{"formula": "B1 scandium(III) nitride", "xc": "LDA", "heat of formation [eV per atom]": -2.32, "expt.": "formation enthalpy -285 kJ/mol (298 K)"}
{"formula": "Al4Ag", "sg": "P-6m2, hexagonal", "case": "+2% (11-20) biaxial strain", "xc": "PET-MAD-S 1.6 (machine-learned potential)", "E_strain [meV per atom]": 5.268, "mean in-plane normal stress in the tension-positive convention [GPa]": 2.592}
{"formula": "SnHgNAs", "sg": "R3m, rhombohedral", "xc": "PBEsol", "heat of formation [eV per atom]": 0.44}
{"formula": "Ca2LaCP", "sg": "P4mm", "case": "-1.5% biaxial strain in the (001) plane", "xc": "PBEsol", "average volume per atom [Å3/atom]": 24.3}